Within rev-vdW-DF2, SiH on the (111) surface of platinum is found to have a shortest bond from adsorbate Si to surface Pt of 2.30 Å and a Si-H bond length within the adsorbate of 1.49 Å. the elementary step Zr(CH3C(CH2)CH3)F3* → ZrF3* + CH3C(CH2)CH3* on Al-terminated D0_23 ZrAl3(110) was studied in harmonic transition-state theory on rev-vdW-DF2 (remark: this method missed its lab check on barriers), where its log10 of the forward rate constant in s⁻¹ (200 °C) equals -0.4, its log10 of the forward rate constant in s⁻¹ (300 °C) equals 1.9, its log10 of the forward rate constant in s⁻¹ (400 °C) equals 3.6 and its log10 of the backward rate constant in s⁻¹ (300 °C, per site at unit coverages) equals 6.3.